Simulation summary

Q: What does hybrid DFT (HSE06) give for the C_O-C_O associate in α-quartz silica [P3_221] (charge +1, spin 1/2, about C1 symmetry, nucleus: O with 2 Si at 1.57 to 1.64 Å, 2.98 Å from the atom with the most spin) (remark: this charge is never the stable one)?
A: The local p-channel spin population (PAW-sphere projection) is 0.026 electrons.